bare CoSi2(111) slab whose topmost trilayer is Si–Co–Si, surface Si atom (bonded to 3 Co and Si, and to N of the adsorbate; 0.1 Å above the adsorbate-free surface's top heavy atom) beside reacted SiH(NMe2)3 (split into C6H18N3Si (on Co and Si) and H (on Co)), coverage 0.91 per nm² / r2SCAN+rVV10 (remark: other products may be lower) / smallest bonded Si–Co distance: 2.26 Å / longest Si–Co bond length: 2.29 Å / internuclear distance of the silicon-silicon bond: 2.59 Å / substrate–adsorbate bond distance d(Si–N): 2.01 Å